First-principles data

RuMoN2 (P-3m1) was studied in DFT-PBEsol, where its DOS within ~0.2 eV of EF equals 0.821 states/eV per atom.
Within PET-OMat-S (machine-learned potential), rhombohedral TiCrC2 (titanium chromium carbide) (#166) (-3.6% uniaxial strain along [0001]) is found to have a min. optical phonon freq. at Γ (imag. as negative) of 159.0 cm^-1.
monoclinic As7In8P (#6) was studied in GFN1-xTB (tight binding), where its V/N equals 28 Å3/atom.
trigonal SnSi3 (tin silicide) (#164) (-0.5% biaxial strain in the (10-10) plane) was studied in DFT-PBEsol, where its strain energy per atom equals 0.503 meV per atom and its mean in-plane stress (negative in compression) equals -0.764 GPa.
Within DFT-PBE, trigonal W2MoO9 (tungsten molybdenum oxide) (#164) is found to have a calculated direct gap Eg,dir of 0.591 eV.
Within MACE-MPA-0 (machine-learned potential), Ti2WNiSi4 (Pm) is found to have a min. optical phonon freq. at Γ (imag. as negative) of 102.5 cm^-1.
Experimentally, Cu2S (α, orthorhombic) has a hole mass of 1.8 m_e. Within PBEsol+D3(BJ), cubic dicopper sulfide (Cu2S) (#224) is found to have a reciprocal of the direction-averaged inverse hole effective mass of 0.432 mₑ, an elastic stiffness c11 of 81.95 GPa, an elastic stiffness c12 of 85.15 GPa and an elastic stiffness c44 of -5.92 GPa.
Within DFT-HSE06, a 2D form of chromium thiobromide (CrSBr) (+1.2% uniaxial strain in its plane, at right angles to a shortest lattice vector) is found to have a calculated bandgap of 1.7 eV.